crystal & symmetry & system & experiment & method & remark & result \\
\hline
EuMn2Sb2 & P-3m1 & - & - & DFT-PBEsol & not the ground state & total magnetic moment per atom 2.56 μB/atom \\
orthorhombic GaIn₂Ru₆Nb₃ & Immm & - & - & r²SCAN+SOC & - & calculated band gap 0.00 eV \\
tetragonal CuAg₂SbSe₄ & I4̄2m & - & - & DFT-PBEsol & - & DOS near E_F (about ±0.4 eV) 0.413 states/eV per atom; modulus of rigidity (Hill average) 13.79 GPa; modulus of elasticity (Hill average) 38.40 GPa; C11 68.62 GPa; C12 51.62 GPa; C13 55.55 GPa \\
tetragonal CaRbCsH₄ & I4mm & - & - & PBEsol+D3(BJ) & without LO-TO splitting & top zone-centre optical mode 1204 cm⁻¹ \\
α-copper indium diselenide & - & under 2 GPa pressure & CuInSe2 (I-42d) at ambient pressure: thermal conductivity = 0.086 W/(cm K), or 8.6 W/(m K) (273 K); CuInSe2 (chalcopyrite, I-42d) at ambient pressure: thermal conductivity = 3.7 W/(m K) (300 K), thermal conductivity = 0.086 W/(cm K), or 8.6 W/(m K) & PET-OMat-S (machine-learned potential) & - & lattice thermal conductivity at 300 K, averaged over x, y and z 5.747 W/mK; lattice thermal conductivity κ_⊥ (normal to c) at 300 K 5.676 W/mK; c-axis component of the lattice thermal conductivity tensor at 300 K 5.888 W/mK; directionally averaged lattice thermal conductivity at 300 K without isotope scattering 5.787 W/mK \\
orthorhombic In₃PAs₂ & Imm2 & - & - & DFT-PBEsol & - & Debye temperature from elastic constants 253.1 K \\
γ'-molybdenum monocarbide & P6₃/mmc & under 4 GPa pressure & - & SCAN+rVV10 & - & DOS near E_F (about ±0.2 eV) 0.320 states/eV per atom \\
InCdVBr6 & P312 & - & - & HISS & - & calculated band gap 0.00 eV \\
triclinic InLi₂RbBr₅Cl & P1 & - & - & DFT-r2SCAN & - & cell volume per atom 32.1 Å3/atom \\
orthorhombic MoW₂ & Cmcm & - & - & DFT-HSE06 & - & lowest zone-centre optic mode frequency (negative when imaginary) 120.0 cm⁻¹ \\
trigonal ordered CdS₀.₂₅Se₀.₂₅Te₀.₅ & P3m1 & - & - & PET-OMAD-S (machine-learned potential) & - & lowest zone-centre optic mode frequency (negative when imaginary) 24.40 cm⁻¹ \\
orthorhombic magnesium orthovanadate & Cmce & (100)-plane biaxial strain: +1% & - & DFT-r2SCAN & - & lowest zone-centre optic mode frequency (negative when imaginary) 144.3 cm⁻¹; average high-frequency dielectric constant 3.546; long-wavelength index of refraction (isotropic average) 1.883 \\
monoclinic Ag₅CuNi₂ & P2/m & - & - & DFT-PBEsol & - & compression modulus 143 GPa \\
tetragonal SnCdLi₂Te₄ & I4̄2m & - & - & DFT-PBEsol & - & reciprocal of the direction-averaged inverse hole effective mass 0.285 m0 \\
tetragonal ZnLi₂GeTe₄ & I4̄2m & - & - & rev-vdW-DF2 & - & ΔE_f -0.48 eV per atom \\
tetragonal Zn₂Co₃Ta & P4/mmm & - & - & DFT-r2SCAN & - & total magnetic moment per atom 0.60 μB/atom \\
La2AsSe & Pmmn & - & - & DFT-PBEsol & - & DOS near E_F (about ±0.2 eV) 0.371 states/eV per atom; modulus of rigidity (Hill average) 41.09 GPa; modulus of elasticity (Hill average) 104.1 GPa; isotropic Poisson ratio (VRH) 0.267; polycrystalline longitudinal sound velocity 4.489 km s⁻¹; speed of sound (shear waves, polycrystal) 2.530 km s⁻¹ \\
tetragonal AgRbPo & P4/nmm & - & - & DFT (LDA) & - & ΔE_f -0.47 eV per atom \\
L12 GaFe₃ & - & (001)-plane biaxial strain: +2% & - & vdW-DF2 & without LO-TO splitting & top zone-centre optical mode 261 cm⁻¹ \\
CdP2 & P63/mmc & - & - & MACE-MPA-0 (machine-learned potential) & doubtful: it relaxed to a cell whose proportions differ from the given one's by over 8% & ΔE_f 0.05 eV per atom \\
Y4PSb3 & Cmmm & on the lattice of Sc4PSb3 & - & DFT-PBEsol & - & average nearest-neighbour interatomic distance 2.785 Å; average Y-site bond length (6 nearest neighbors) 2.836 Å \\
monoclinic InAuPd₄ & C2/m & under 3 GPa pressure & - & TM & - & DOS near E_F (about ±0.2 eV) 0.455 states/eV per atom \\
hexagonal InMo₄GeC₂ & P6̄m2 & - & - & DFT (LDA) & - & cell volume per atom 13.5 Å3/atom \\
Zr2PdSi2 & Immm & - & - & DFT-HSE06 & - & calculated band gap 0.00 eV \\
tetragonal BeSiSb₂ & I4̄2d & - & - & r²SCAN+SOC & - & reciprocal of the direction-averaged inverse hole effective mass 0.159 m0 \\
monoclinic VSrO₂ & C2/m & - & - & DFT-HSE06 & - & calculated band gap 2.66 eV \\
trigonal ordered Hg₀.₇₅Zn₀.₂₅S₀.₇₅Se₀.₂₅ & P3m1 & at the lattice parameters of Cd₃ZnS₃Se & - & DFT-PBEsol & without LO-TO splitting & top zone-centre optical mode 323 cm⁻¹ \\
BaBiO2Br & I4mm & - & - & DFT-PBEsol & - & cell volume per atom 22.0 Å3/atom \\
orthorhombic GeSiC & Imm2 & under uniaxial strain of +1.5% in the [100] direction & - & DFT-HSE06 & - & calculated E_g^dir 0.464 eV; E(ε) − E(0) 2.728 meV per atom; applied uniaxial stress (σ > 0 for tension) 4.101 GPa \\
trigonal RuZr₂N₃ & P3̄m1 & - & - & LAK & - & calculated band gap 0.00 eV \\
trigonal HfNb₂TaC₄ & P3m1 & - & - & PET-OMat-S (machine-learned potential) & - & ΔE_f -0.21 eV per atom \\
orthorhombic HgBaSe₂ & Amm2 & uniaxial strain ∥ [100]: +2%, transverse dimensions constant & - & DFT-PBEsol & doubtful & static dielectric constant 15.2 \\